Calculated properties

Mg2ScN2H (R3m) | r2SCAN meta-GGA | bulk modulus: 109 GPa
BaMnNbO5 (P-1) | r2SCAN+U | net moment: 0.00 μB/atom
AgInS2 (Fd-3m, cubic) | r2SCAN meta-GGA | shear modulus: 29 GPa | Young's modulus: 78 GPa
Mo3Re2C4 (P63/mmc) | r2SCAN meta-GGA | net moment: 0.00 μB/atom
Ta3B (P2/m, monoclinic) | r2SCAN meta-GGA | net moment: 0.00 μB/atom
BiNi2MoO4NF2 (Cm, monoclinic) | HSE06 hybrid DFT | mean altermagnetic splitting in HSE06: 0.045 eV
MnFe3PtB4 (P4_2mc, tetragonal) | r2SCAN meta-GGA | spin polarisation of a current along its best direction: 12 % | largest altermagnetic splitting: 0.54 eV | mean altermagnetic splitting: 0.161 eV | lead of the best altermagnetic order over the best other: 7.2 meV per magnetic atom
KAl23O34 (Amm2, orthorhombic) | HSE06 hybrid DFT | energy of formation: -3.03 eV/atom